DFT results

formula & case & theory & remark & TS bond length of the reacting H–Cl pair [Å] & TS bond length of the reacting Hf–O pair [Å] & TS bond length of the reacting O–H pair [Å] & TS bond length of the reacting Hf–Cl pair [Å] \\
\hline
amorphous SiO2 with 4.1 OH per nm² & reaction O-H* + HfCl4 → O-HfCl3* + HCl at a full inhibitor layer of 2,2,6,6-tetramethyl-3,5-heptanedione (enol) (bound by Hthd + OH* → C11H19O2* + H2O; 1.4 per nm²), less one molecule per cell,, 1.45 nm² cell & r2SCAN+rVV10 & one patch of a glass that a learned potential made; the slab has a lower form & 1.40 & 2.04 & 1.43 & 2.85 \\